First-principles data

compound	method	remark	dissociation energy at 0 K [eV]
O loss from SO2Cl⁺ to give SOCl⁺ in the gas phase	ωB97M-V//ωB97X-D3(BJ)	not checked against measurements	3.16
gas-phase dissociation GaH2(SiMe3)⁻ → GaH2⁻ + SiMe3	ωB97M-V//ωB97X-D3(BJ)	not checked against measurements	2.32
loss of neutral NH2 from gas-phase V(NH2)⁻ to give V⁻	ωB97M-V//ωB97X-D3(BJ)	not checked against measurements	3.49
gas-phase dissociation Cu(OAc)⁻ (rearranged) → Cu⁻ + OAc	ωB97M-V//ωB97X-D3(BJ)	not checked against measurements	3.50
the gas-phase dissociation AgCl(PH3)⁺ → AgCl + PH3⁺	ωB97M-V//ωB97X-D3(BJ)	not checked against measurements	1.76
MoO2HCl⁻(g) → MoO2H(g) + Cl⁻(g)	ωB97M-V//ωB97X-D3(BJ)	not checked against measurements	3.43
the gas-phase dissociation SiHBr3⁺ → SiBr3⁺ + H	ωB97M-V//ωB97X-D3(BJ)	not checked against measurements	0.98
the gas-phase dissociation SnH(NH2)2⁻ → Sn(NH2)2⁻ + H	ωB97M-V//ωB97X-D3(BJ)	not checked against measurements	2.84
the gas-phase dissociation HfF3(NH2)⁻ → HfF2(NH2) + F⁻	ωB97M-V//ωB97X-D3(BJ)	not checked against measurements	3.63
the gas-phase dissociation GeMe(SiH3)⁻ → Ge(SiH3)⁻ + CH3	ωB97M-V//ωB97X-D3(BJ)	not checked against measurements	2.34
SbF2⁺ + H dissociation channel of the isolated, rearranged SbHF2⁺ ion	ωB97M-V//ωB97X-D3(BJ)	not checked against measurements	2.13
gas-phase fragmentation of S(O)H⁺ to H⁺ and neutral SO	ωB97M-V//ωB97X-D3(BJ)	not checked against measurements	5.98